Calculated properties

Compound	System	Theory	Remark	Elastic modulus C44 [GPa]	Elastic modulus C55 [GPa]	Elastic modulus C66 [GPa]
polar orthorhombic (Pca21) Hf₀.₅Zr₀.₅O₂ with Er on 12.5% of the cation sites and compensating vacancies on 3.12% of the O sites	at zero stress, single quasirandom Hf₁₄Zr₁₄Er₄O₆₂ supercell without domain walls, tensor axes: 1 long axis, 3 along P (P = 0 in fluorite)	HSE06	not checked against measurements	76	57	97
polar orthorhombic (Pca21) ZrO₂ with Ca on 3.12% of the cation sites and compensating vacancies on 1.56% of the O sites	ε_biax = +3%, (001) film, one Zr₃₁CaO₆₃ SQS, monodomain, axes: 1 long, 3 along P (P = 0 in fluorite)	r²SCAN+rVV10	not checked against measurements	72	42	77
polar orthorhombic HfO₂ with Sn substituting for 3.12% of the cations	at zero stress, single quasirandom Hf₃₁SnO₆₄ supercell without domain walls, tensor axes: 1 long axis, 3 along P (P = 0 in fluorite)	PBEsol	not checked against measurements	91	90	132
polar orthorhombic (Pca21) ZrO₂ with Er on 6.25% of the cation sites and compensating vacancies on 1.56% of the O sites	ε_biax = -2%, (001) film, one Zr₃₀Er₂O₆₃ SQS, monodomain, axes: 1 long, 3 along P (P = 0 in fluorite)	LDA	not checked against measurements	82	86	128
Y-doped polar orthorhombic ZrO₂ (Pca2₁) with Y on 12.5% of cation sites, compensating vacancies on 3.12% of O sites, and the dopants filling adjacent cation planes normal to b in turn	fully relaxed Zr₂₈Y₄O₆₂ supercell, single-domain, x_1 along the long axis and x_3 along P, with P referenced to fluorite	HSE06	not checked against measurements; the polar phase is strongly distorted	71	56	87
HfO₂ in the polar orthorhombic Pca2_1 phase	(111)-oriented film, ε = 0% (biaxial), monodomain, x1 along the long cell axis, x3 along P referenced to fluorite	r2SCAN	not checked against measurements	98	94	138
polar orthorhombic (Pca2_1) Hf₀.₅Zr₀.₅O₂, W on 12.5% of cation sites, compensating cation vacancies on 6.25% of cation sites	at zero stress, single quasirandom Zr₁₄Hf₁₂W₄O₆₄ supercell without domain walls, tensor axes: 1 long axis, 3 along P (P = 0 in fluorite)	HSE06	not checked against measurements; the polar phase is strongly distorted	57	31	74
polar orthorhombic (Pca21) HfO₂ with Y on 6.25% of the cation sites and compensating vacancies on 1.56% of the O sites	ε_biax = +3%, (111) film, one Hf₃₀Y₂O₆₃ SQS, monodomain, axes: 1 long, 3 along P (P = 0 in fluorite)	PBEsol	not checked against measurements	72	19	78
polar orthorhombic (Pca21) Hf0.5Zr0.5O2 with Lu on 6.25% of the cation sites and compensating vacancies on 1.56% of the O sites	(001) film at -2% biaxial strain, one quasi-random Hf15Zr15Lu2O63 cell, single domain, axis 1 the long one and 3 along the polarization as counted from fluorite	PBEsol	not checked against measurements	83	88	129
polar orthorhombic (Pca21) ZrO₂ with Mg on 6.25% of the cation sites and compensating vacancies on 3.12% of the O sites	at zero stress, single quasirandom Zr₃₀Mg₂O₆₂ supercell without domain walls, tensor axes: 1 long axis, 3 along P (P = 0 in fluorite)	r²SCAN+rVV10	not checked against measurements	64	66	90
polar orthorhombic (Pca21) ZrO₂ with Gd on 18.8% of the cation sites and compensating vacancies on 4.69% of the O sites	at zero stress, single quasirandom Zr₂₆Gd₆O₆₁ supercell without domain walls, tensor axes: 1 long axis, 3 along P (P = 0 in fluorite)	r²SCAN+rVV10	not checked against measurements; the polar phase is strongly distorted; a more distorted form of the stress-free polar phase is lower; linear only in small strains	65	56	72
polar orthorhombic (Pca21) ZrO2 with N on 3.12% of the anion sites and compensating vacancies on 1.56% of the O sites	(001) film at 0% biaxial strain, Zr32O61N2 cell, single domain, axis 1 the long one and 3 along the polarization as counted from fluorite	r²SCAN+rVV10	not checked against measurements	82	84	116